Computed values

Formula & Space group & Case & Theory & Remark & Result \\
\hline
1T-HfS2 & P-3m1 & Sn on S's site & r²SCAN+rVV10 & this charge state isn't settled & Sn–S nearest-neighbour bond length for charge +4 2.58 Å; Sn dopant offset from the lattice site at q = +4 1.36 Å; Sn–Hf nearest-neighbour bond length for charge 0 2.95 Å; Sn dopant offset from the lattice site at q = 0 0.54 Å; Sn–Hf nearest-neighbour bond length for charge -1 2.87 Å; Sn dopant offset from the lattice site at q = -1 0.57 Å \\
3R-MoS2 & R3m & Sn on Mo's site & HSE & - & Sn–S nearest-neighbour bond length for charge 0 2.50 Å; Sn dopant offset from the lattice site at q = 0 0.00 Å; Sn–S nearest-neighbour bond length for charge -1 2.49 Å; Sn dopant offset from the lattice site at q = -1 0.01 Å; Sn–S nearest-neighbour bond length for charge -2 2.50 Å; Sn dopant offset from the lattice site at q = -2 0.02 Å \\